When a two-dimensional crystal of HfZrSnS6 is calculated with PBEsol, the average in-plane Young's modulus of the sheet is 66.76 N/m. We ran LDA on a sheet of As2Se3 [P21/c] (2 layers) and found that its EA is 4.3 eV. We ran GFN1-xTB (tight binding) on a neutral C_Si center (site 6 of 7) in Si7C [Cm] (32-atom cell) and found that its mean density of states in a window of roughly ±0.4 eV centred on EF is 0.254 states/eV per atom. We ran r2SCAN on a neutral Hf_Pt center in HfPtSe4 [P-3m1] (24-atom cell, from the pure elements) (remark: doubtful: it includes the strain energy of another functional's geometry) and found that its E_f is -2.3 eV. When Ta4NbC5 [C2/m] is calculated with PBEsol, the a-axis lattice constant is 10.43 Å, the lattice constant b is 3.140 Å and the c-axis length is 7.699 Å. When the (11-20) α-LiGaO2 surface (5.8 Å film) is calculated with HSE06@PBE, the EA is 3.0 eV. When a two-dimensional crystal of Sn2SSe [P2_1/m] (1 layer) is calculated with r2SCAN+rVV10, the E_vac − E_VBM is 4.5 eV. When FeI2 [P-3m1] is calculated with rev-vdW-DF2, the a-axis lattice constant is 3.960 Å and the c-axis length is 6.628 Å. Experimentally, FeI2 (P-3m1) has a = 4.04, c = 6.74 Å (CdI2 type). We ran PBE on SrHfZnCd3Sb4 [Pm] and found that its calculated band-gap energy is 0.0 eV. When Sn3Si5 [R3] is calculated with SevenNet-0 (machine-learned potential), the C44 is 11.76 GPa, the max. Γ phonon freq. (computed cell) is 418.0 cm-1, the Voigt-Reuss-Hill Poisson ratio ν_VRH is 0.387, the Vickers hardness HV from an empirical formula is 1.749 GPa, the polycrystalline longitudinal elastic wave velocity vl is 3.784 km s⁻¹ and the transverse sound velocity vt of the polycrystalline aggregate is 1.623 km s⁻¹. When a neutral In-on-Cu antisite in delafossite CuInO2 [R-3m] (28-atom cell, from the pure elements) is calculated with PBE, the E_f is 0.1 eV. We ran PBEsol on PdIrCo6 [Pmm2] and found that its net spin moment is 1.3 μ_B/atom. When the (010) surface of TiVO4 [Cmmm] (9.8 Å film) is calculated with AM05, the vacuum work function is 5.0 eV. When In4AlGa3P8 [P3m1] is calculated with MACE-MPA-0 (machine-learned potential), the formation energy is -0.3 eV/atom. We ran vdW-DF2 on the (111) Cu3Au-type PdAu3 surface (4.7 Å film) (remark: doubtful) and found that its mean density of states in a window of roughly ±0.2 eV centred on EF is 0.551 states/eV per atom. We ran PBEsol on Zr3C2N [P6322] and found that its mean density of states in a window of roughly ±0.4 eV centred on EF is 0.313 states/eV per atom, its G_Hill is 149.7 GPa, its Young's modulus (Voigt–Reuss–Hill average) is 371.9 GPa and its max. Γ phonon freq. (computed cell) is 681.2 cm-1. We ran r2SCAN on the (100) HfZrO4 surface [Pmmn] (7.1 Å film) and found that its EA is 2.0 eV. When vanadium incorporated on the Ge sublattice (4-fold site) in gamma-Ge3N4 [Fd-3m] (1 in 12) is calculated with PBEsol (remark: doubtful: it includes the strain energy of another functional's geometry), the energy of substitution is -0.6 eV. We ran HSE06@PBE on GaAl5N6 [P31m] and found that its calculated smallest valence-to-conduction band gap at the same k-point is 4.947 eV. When the (001) Ti2NbN3 surface [Immm] (18.2 Å film) is calculated with PBEsol, the specific surface energy is 2.8 J m-2. We ran MACE-MPA-0+D3(BJ) (machine-learned potential) on NaLiTaNbO6 [R3] and found that its average volume per atom is 11 Å³/atom. When a two-dimensional crystal of BiSb3Se2TeS3 is calculated with PBEsol, the mean distance to the closest neighbouring atom is 2.723 Å, the distance between the outermost atomic planes is 7.023 Å, the a-axis lattice constant is 4.002 Å, the lattice constant b is 6.931 Å, the average distance d_avg from Te to the 3 nearest atoms is 2.981 Å and the average distance d_avg from S to the 3 nearest atoms is 2.680 Å. We ran PBE on the (001) Mg2ZnO3 surface [I4/mmm] (12.7 Å film) and found that its EA is 2.3 eV. When a neutral Nb_Mo center in NbMoN2 [P6_3/mmc] (32-atom cell) is calculated with PBE, the mean outward relaxation of the nearest neighbours around the defect is 0.014 Å and the largest host-atom relaxation distance is 0.016 Å.